DFT results

hybrid DFT (HSE06) gives a pair made of a vacant oxygen site and germanium on the zirconium site (VO–GeZr) in monoclinic zirconia (in its lowest form at each charge) (remark: the supercell may bias an open shell's anisotropy; not checked against measurements) a linear strain dependence of the formation energy under in-plane biaxial tension on (001), defect charge -1, Fermi level pinned at the valence band edge of -75 meV/% and a strain derivative of the defect formation energy under uniaxial tension along [100], charge state -1, Fermi level at the VBM of -67 meV/%.

DFT (r2SCAN) predicts that a Ga atom (bonded to 5 O at 1.85 to 2.09 Å) in a-InGaO (In:Ga = 1:1) (defect-free, quenched sample 3) (remark: such values missed their lab check; a learned potential made the glass) has a nuclear quadrupole coupling constant C_Q of ⁷¹Ga of -19.5 MHz and an asymmetry parameter of the nuclear quadrupole interaction of 0.77.

DFT (r2SCAN) predicts that a Zn atom (bonded to 4 O; 2.16 Å from the defect) at an O vacancy holding two H (charge 0; as two H on metals; the missing O was bonded to 1 In, 1 Ga and 1 Zn; nearest metals Ga at 1.8 Å, Zn at 2.2 Å, In at 2.3 Å, Zn at 2.8 Å and Ga at 3.6 Å) in amorphous InGaZnO4 (a-InGaZnO4) (remark: not checked against measurements; a learned potential made the glass; includes a lasting rearrangement of the glass; with the core hole its sign may differ) has an initial-state Zn 1s core-level shift (CLS) from the mean Zn binding energy in the defect-free film of 0.24 eV and a Zn 1s binding energy shift in the initial-state approximation, relative to the same atom without the defect of 0.45 eV.

DFT (PBEsol) predicts that (Mg, Hf)-codoped w-GaN with Mg on 8.33% and Hf on 8.33% of cation sites ((0001) film at -2% biaxial strain, one quasi-random Ga40Mg4Hf4N48 cell) (remark: not checked against measurements) has a √(C33^D/ρ) of 7.37 km s⁻¹.

HSE06 on r2SCAN geometries predicts that an O atom (bonded to 4 Zn; 3.14 Å from the defect) at interstitial H (charge +1; as a hydroxyl; nearest metals Zn at 2.4 Å, Zn at 2.4 Å, In at 2.5 Å, Zn at 2.8 Å and In at 2.9 Å) in amorphous multicomponent oxide with In, Ga and Zn cations in a mole ratio of 5:1:6 (remark: such values missed their lab check; a learned potential made the glass; the sign means little, as η is near 1) has an electric quadrupole coupling constant C_Q of the O-17 nucleus of 2.36 MHz.

hybrid DFT (HSE06) predicts that a pair made of a vacant carbon site and oxygen on the carbon site (VC–OC) in 4H-silicon carbide (4H polytype, charge -1, spin 1/2, on the hexagonal site of C and the quasi-cubic site of C, about Cs symmetry, nucleus: Si with 3 C at 1.90 to 1.97 Å and 1 Si at 2.42 Å, 2.42 Å from the atom with the most spin, mean of 2 alike) (remark: the isotropic part lacks core polarization) has a ²⁹Si Fermi contact term of -93.4 MHz and an anisotropic ²⁹Si hyperfine constant b (A∥ = a + 2b) of -10.1 MHz.

PBEsol ΔSCF on r2SCAN+rVV10 geometries predicts that an N atom (in C2H6N; bonded to 2 C, and to Ga of the surface) of the adsorbed product of the step Hf(NMe2)4 → Hf(NMe2)3* + NMe2* on bare (110) face of GaAs (coverage 0.74 per nm²) (remark: not checked against measurements; the product may have lower forms) has a shift of the nitrogen 1s binding energy from that of nitrogen bonded to 2 C and one Hf in tetrakis(dimethylamino)hafnium vapour of -0.79 eV.

CCSD(T)//PBE0-D3(BJ) gives the gas-phase reaction GaH2(NEt2) → GaH2 + NEt2 (remark: not checked against measurements) a bond dissociation enthalpy (BDE) at 298 K of 345.8 kJ mol⁻¹.

DFT (r2SCAN) gives a Zn atom (bonded to 5 O; 2.50 Å from the defect) at interstitial H (charge -1; as a hydroxyl; nearest metals Zn at 2.3 Å, Zn at 2.5 Å, In at 2.7 Å, In at 2.9 Å and In at 2.9 Å) in a-InZnO (In:Zn = 2:1) (remark: not checked against measurements; a learned potential made the glass; it may ionize in a larger cell; metals trap two of the electrons, and in HSE06 such forms are almost never as stable as charge +1; includes a lasting rearrangement of the glass; without the cell's charged background, about 0.2 eV higher per unit of positive charge; with the core hole its sign may differ) an initial-state Zn 1s core-level shift (CLS) from the mean Zn binding energy in the defect-free film of -0.32 eV and a Zn 1s binding energy shift in the initial-state approximation, relative to the same atom without the defect of 0.15 eV.

r2SCAN+rVV10 predicts that (cyclopentadienyl)tris(dimethylamido)hafnium adsorbed on non-crystalline Si3N4 with areal densities of 4.3 F and 4.3 NH per square nanometre (1.16 nm² cell) (remark: one patch of a glass that a learned potential made; the adsorbed molecule has a nearly broken bond; the slab has a lower form) has a minimum N(molecule)–Si(surface) distance of 1.93 Å, a minimum Hf(molecule)–N(surface) distance of 2.32 Å, an adsorption-induced elongation of the molecule's longest-stretched Hf-N bond of 20 % and an adsorbate net charge from Bader analysis of 0.01 e.

LC-ωPBE-D3(BJ)/SMD//B3LYP-D4 predicts that H3O⁺-mediated Si–N hydrolysis in the SiN_x cluster model Si(NH2)3-N(SiH3)2 in aqueous acid (3 further explicit waters, etchant at 1 mol/L, associative path) (remark: this method missed its lab check) has a free energy of adduct intermediate IM3 with respect to the isolated reactants at 25 °C of -101.3 kJ mol⁻¹, a Gibbs free energy of the fourth intermediate (adduct) relative to the separated reactants at 25 °C of -32.8 kJ mol⁻¹, a Gibbs energy change from the isolated reactants to the fifth transition state (H transfer) at 25 °C of -26.7 kJ mol⁻¹, a Gibbs energy change from the separated reactants to the fifth intermediate (adduct) at 25 °C of -36.9 kJ mol⁻¹, a free-energy change at 25 °C on going from the separated reactants to the sixth transition state (cleavage of the Si-N bond) of -27.8 kJ mol⁻¹ and a Gibbs free energy of the product complex relative to the separated reactants at 25 °C of -104.4 kJ mol⁻¹.

rev-vdW-DF2 gives CH3CH on Al-terminated RuAl(100) a net adsorbate charge (Bader partitioning of the electron density) of -1.38 e, a ΔΦ_ads at an area of 1.07 nm² per adsorbate of 0.38 eV and a top harmonic vibrational frequency of the adsorbed species of 2928 1/cm.

r2SCAN+rVV10 predicts that a short-circuited NiSi2(001)/HfO2(001)/NiSi2(001) capacitor with a ferroelectric Pca2_1 film and Si-terminated electrodes (8 cation planes thick, fluorite-type NiSi2 strained to fit the film, abrupt single-domain model, polarization counted from cubic fluorite) (remark: this method missed its lab check; the electrode is strained by up to 6.7%; an electrode reconstructed; includes any change in the interface's bonding) has an electron barrier change ΔΦn upon polarization switching (away from the electrode minus toward it) of 0.30 eV, an electron barrier for polarization away from the electrode minus that for polarization toward it, with the difference scaled to a thick film of 0.31 eV and a λ_eff of 0.025 Å.

DFT (r2SCAN) gives CoSi2 (Fm-3m) (fluorite-type structure, under a constant hydrostatic pressure of 4 GPa, in tension along [111], other stresses relaxed, stress and strain counted from the hydrostatic state) (remark: the structure may change to another form before the highest stress) a H(ε = 22.5%) − H(ε = 0) in tension of 291.1 meV atom⁻¹.

optB88-vdW//rev-vdW-DF2 predicts that the reaction Al(acac)I2* → AlI2* + acac* on Al/Ni-terminated NiAl(110) (acac: acetylacetonate) (remark: the same calculation in rev-vdW-DF2 missed its lab check; the path may rise further; only an estimate, as no saddle converged; further bonds break past the saddle) has an activation barrier relative to the adsorbed reactant of 0.63 eV and a transition-state energy referenced to the vapour-phase reactant of -0.46 eV.

r2SCAN on HSE06 geometries gives a pair made of phosphorus on the silicon site and carbon on the oxygen site (PSi–CO) in α-quartz silica (P3221) (charge +1, spin 1, about C1 symmetry, nucleus: O with 2 Si at 1.61 to 1.62 Å, 2.7 Å from the atom with the most spin) (remark: in a test radical the isotropic part was over 25% off the all-electron value) an isotropic ¹⁷O HFCC of -11.7 MHz and an anisotropic part b of the ¹⁷O hyperfine interaction (A∥ = a_iso + 2b) of -2.73 MHz.